According to r2SCAN with semicore states, an O atom (bonded to 4 Zn at 1.93 to 2.01 Å) in amorphous indium zinc oxide with an atomic In:Zn ratio of 1:3 (pristine, quenched model 2) (remark: such values missed their lab check; a learned potential made the glass) has a nuclear quadrupole coupling constant C_Q of ¹⁷O of 2.16 MHz.
According to r2SCAN with semicore states, an O atom (bonded to 2 Ga and 2 Zn at 1.83 to 2.38 Å) in amorphous gallium zinc oxide with an atomic Ga:Zn ratio of 1:1 (pristine, quenched model 2) (remark: such values missed their lab check; a learned potential made the glass) has a nuclear quadrupole coupling constant C_Q of ¹⁷O of 3.62 MHz.
At the HSE06 on r2SCAN geometries level, an O atom (bonded to 1 In, 2 Ga and 1 Zn; 2.78 Å from the defect) at interstitial H (charge +1; as a hydroxyl; nearest metals Ga at 2.4 Å, Ga at 2.6 Å, In at 2.7 Å, In at 2.8 Å and Ga at 2.9 Å) in InGaZnO4 quenched into the amorphous state at 270 K ps⁻¹ (remark: such values missed their lab check; a learned potential made the glass) shows a nuclear quadrupole coupling constant C_Q of ¹⁷O of 2.80 MHz.
According to HSE06 on r2SCAN geometries, an O atom (bonded to 1 In and 2 Ga; 3.82 Å from the defect) at interstitial H (charge +1; as a hydroxyl; nearest metals Ga at 2.5 Å, In at 2.7 Å, Ga at 2.9 Å, Ga at 3.2 Å and In at 3.2 Å) in amorphous indium gallium oxide with an atomic In:Ga ratio of 3:1 (remark: such values missed their lab check; a learned potential made the glass) has a nuclear quadrupole coupling constant C_Q of ¹⁷O of 6.31 MHz.
According to LAK on r2SCAN geometries, an O atom (bonded to 3 In and 1 Zn; 2.48 Å from the defect) at interstitial H (charge -1; as H on metal; nearest metals In at 1.9 Å, In at 2.0 Å, In at 2.7 Å, Zn at 2.9 Å and In at 3.2 Å) in amorphous In-Ga-Zn-O (In:Ga:Zn = 3:1:1) (remark: such values missed their lab check; a learned potential made the glass; usually not the lowest form at this charge; includes a lasting rearrangement of the glass; the sign means little, as η is near 1) has a nuclear quadrupole coupling constant C_Q of ¹⁷O of -2.27 MHz.
According to r2SCAN, an O atom (bonded to 2 In, 1 Ga and 2 Zn; 3.97 Å from the defect) at interstitial H (charge -1; as H on metal; nearest metals Ga at 1.6 Å, Ga at 2.4 Å, In at 2.4 Å, Zn at 2.5 Å and Zn at 3.2 Å) in amorphous In-Ga-Zn-O (In:Ga:Zn = 1:1:2) (remark: such values missed their lab check; a learned potential made the glass; usually not the lowest form at this charge) has a nuclear quadrupole coupling constant C_Q of ¹⁷O of 2.19 MHz and an asymmetry η_Q of the quadrupole coupling tensor of 0.70.
According to HSE06 on r2SCAN geometries, an O atom (bonded to 4 In; 3.88 Å from the defect) at an O vacancy holding two H (charge +2; as one H on metal and a hydroxyl; the missing O was bonded to 4 In; nearest metals In at 2.1 Å, In at 2.3 Å, In at 2.6 Å, In at 2.6 Å and In at 3.3 Å) in amorphous In-Ga-Zn-O (In:Ga:Zn = 4:2:3) (remark: such values missed their lab check; a learned potential made the glass) has a nuclear quadrupole coupling constant C_Q of ¹⁷O of 3.41 MHz.
According to r2SCAN, an O atom (bonded to 1 In and 3 Zn; 2.73 Å from the defect) at an O vacancy holding two H (charge 0; as two H on metals; the missing O was bonded to 3 In; nearest metals In at 2.0 Å, In at 2.3 Å, In at 2.8 Å, Zn at 3.5 Å and Zn at 3.6 Å) in amorphous indium zinc oxide with an atomic In:Zn ratio of 1:5 (remark: such values missed their lab check; a learned potential made the glass) has a nuclear quadrupole coupling constant C_Q of ¹⁷O of 3.43 MHz and an asymmetry η_Q of the quadrupole coupling tensor of 0.41.